At the r²SCAN level, F bound to the C vacancy in ZrC (Fm3̄m) (F next to 6 Zr) shows a nearest F–Zr separation of 2.49 Å and a F offset from the closest perfect-lattice C position (a vacancy) of 0.00 Å.